{"formula": "gas-phase electron-impact dissociative ionization HfOCl2 + e⁻ → O⁺ + HfCl2 + 2e⁻", "xc": "r2SCAN-D4//ωB97X-D3(BJ)", "remark": "not checked against measurements", "thermochemical threshold energy at 0 K [eV]": 21.14}
{"formula": "gas-phase electron-impact dissociative ionization TiOBr2 + e⁻ → Br⁺ + TiOBr + 2e⁻", "xc": "ωB97M-V//ωB97X-D3(BJ)", "remark": "not checked against measurements; unsure, as CCSD(T) disagrees", "thermochemical threshold energy at 0 K [eV]": 15.31}
{"formula": "gas-phase dissociative electron attachment e⁻ + HfCl4(NHMe2) → HfCl3(NHMe2)⁻ + Cl", "xc": "PBE0-D3(BJ)//ωB97X-D3(BJ)", "remark": "not checked against measurements", "thermochemical threshold energy at 0 K [eV]": 4.43}
{"formula": "reaction SnH3(NCO)(g) + e⁻ → SnH3⁺(g) + NCO⁻(g) + e⁻", "xc": "CCSD(T)//ωB97X-D3(BJ)", "remark": "not checked against measurements", "thermochemical threshold energy at 0 K [eV]": 7.98}
{"formula": "gas-phase dissociative ionization e⁻ + Cp → C5H4⁺ (SMILES [C]1C=CC=C1) + H + 2 e⁻", "case": "parent molecule: cyclopentadienyl radical", "xc": "B2GP-PLYP-D3(BJ)//ωB97X-D3(BJ)", "remark": "not checked against measurements", "thermochemical threshold energy at 0 K [eV]": 13.20}
{"formula": "the gas-phase dissociative ionization e⁻ + HfCl2(NMe2) → HfCl2⁺ + NMe2 + 2 e⁻", "xc": "r2SCAN-D4//ωB97X-D3(BJ)", "remark": "not checked against measurements", "thermochemical threshold energy at 0 K [eV]": 11.50}
{"formula": "the gas-phase dissociative ionization e⁻ + TaCl4I → TaCl4 + I⁺ + 2 e⁻", "xc": "r2SCAN-D4//ωB97X-D3(BJ)", "remark": "not checked against measurements; includes a large, rough spin-orbit shift", "thermochemical threshold energy at 0 K [eV]": 12.66}
{"formula": "gas-phase ion-pair formation e⁻ + SnH(OMe)2 → SnH(OMe)⁻ + OCH3⁺ (rearranged) + e⁻", "xc": "PBE0-D3(BJ)//ωB97X-D3(BJ)", "remark": "not checked against measurements", "thermochemical threshold energy at 0 K [eV]": 8.09}
{"formula": "gas-phase dissociative electron attachment e⁻ + ZrCp(NMe2)3 → Zr(NMe2)3⁻ + Cp", "xc": "B2GP-PLYP-D3(BJ)//ωB97X-D3(BJ)", "remark": "not checked against measurements", "thermochemical threshold energy at 0 K [eV]": 4.11}
{"formula": "gas-phase dissociative ionization e⁻ + InH2(iPr) → InH2 + iPr⁺ + 2 e⁻", "xc": "CCSD(T)//ωB97X-D3(BJ)", "remark": "not checked against measurements", "thermochemical threshold energy at 0 K [eV]": 9.77}
{"formula": "gas-phase dissociative ionization e⁻ + Ti(iPr)(OMe)3 → Ti(OMe)3⁺ + iPr + 2 e⁻", "xc": "PBE0-D3(BJ)//ωB97X-D3(BJ)", "remark": "not checked against measurements", "thermochemical threshold energy at 0 K [eV]": 8.63}
{"formula": "gas-phase electron-impact dissociative ionization Zr(O)H + e⁻ → O⁺ + ZrH + 2e⁻", "xc": "PBE0-D3(BJ)//ωB97X-D3(BJ)", "remark": "not checked against measurements; a ground state's spin is unsure", "thermochemical threshold energy at 0 K [eV]": 21.53}
{"formula": "gas-phase dissociative electron attachment e⁻ + GaMe2F → GaMe2⁻ + F", "xc": "r2SCAN-D4//ωB97X-D3(BJ)", "remark": "not checked against measurements", "thermochemical threshold energy at 0 K [eV]": 4.89}
{"formula": "gas-phase dissociative ionization e⁻ + NEtMe2 → CH2NMe2 + CH3⁺ + 2 e⁻", "case": "parent molecule: ethyldimethylamine", "xc": "CCSD(T)//ωB97X-D3(BJ)", "thermochemical threshold energy at 0 K [eV]": 13.24}
{"formula": "NH2⁺ + Ta(NH2)3 + 2e⁻ fragmentation channel of gas-phase Ta(NH2)4 under electron impact", "xc": "B2GP-PLYP-D3(BJ)//ωB97X-D3(BJ)", "remark": "not checked against measurements", "thermochemical threshold energy at 0 K [eV]": 15.02}
{"formula": "gas-phase dissociative ionization e⁻ + SnMe(CF3) → Sn(CF3) + CH3⁺ + 2 e⁻", "xc": "ωB97M-V//ωB97X-D3(BJ)", "remark": "not checked against measurements", "thermochemical threshold energy at 0 K [eV]": 12.16}
{"formula": "the gas-phase dissociative electron attachment e⁻ + WH3 → WH2 + H⁻", "xc": "r2SCAN-D4//ωB97X-D3(BJ)", "remark": "not checked against measurements", "thermochemical threshold energy at 0 K [eV]": 2.21}
{"formula": "gas-phase dissociative electron attachment e⁻ + PhOMe → C7H7O (SMILES [CH2]Oc1ccccc1) + H⁻", "case": "parent molecule: anisole", "xc": "r2SCAN-D4//ωB97X-D3(BJ)", "remark": "not checked against measurements", "thermochemical threshold energy at 0 K [eV]": 3.25}
{"formula": "ionizing electron–SiH2(OH2) collision in the gas phase that yields the SiH2 cation, a neutral H2O fragment and 2 free electrons", "xc": "B2GP-PLYP-D3(BJ)//ωB97X-D3(BJ)", "remark": "not checked against measurements", "thermochemical threshold energy at 0 K [eV]": 9.45}
{"formula": "gas-phase dissociative ionization e⁻ + Si(NEt2)(OMe)3 → Si(NEt2)(OMe)2⁺ + OCH3 + 2 e⁻", "xc": "B2GP-PLYP-D3(BJ)//ωB97X-D3(BJ)", "remark": "not checked against measurements", "thermochemical threshold energy at 0 K [eV]": 10.65}
{"formula": "gas-phase dissociative electron attachment e⁻ + SiMe(NH2) → Si(NH2)⁻ + CH3", "xc": "ωB97M-V//ωB97X-D3(BJ)", "remark": "not checked against measurements; a ground state's spin is unsure", "thermochemical threshold energy at 0 K [eV]": 3.25}
{"formula": "the gas-phase dissociative ionization e⁻ + Co(CO)(NO)(NCMe) → Co(NO)(NCMe)⁺ (rearranged) + CO + 2 e⁻", "case": "NCMe: acetonitrile", "xc": "B2GP-PLYP-D3(BJ)//ωB97X-D3(BJ)", "remark": "not checked against measurements; a ground state's spin is unsure", "thermochemical threshold energy at 0 K [eV]": 7.84}
{"formula": "electron-impact ion-pair formation from gas-phase NbOF giving NbF⁺ and O⁻", "xc": "B2GP-PLYP-D3(BJ)//ωB97X-D3(BJ)", "remark": "not checked against measurements; an electronic state is unsure", "thermochemical threshold energy at 0 K [eV]": 13.61}
{"formula": "gas-phase ion-pair formation e⁻ + PCl2(OEt) → PCl2⁻ + OEt⁺ (rearranged) + e⁻", "xc": "r2SCAN-D4//ωB97X-D3(BJ)", "remark": "not checked against measurements", "thermochemical threshold energy at 0 K [eV]": 8.47}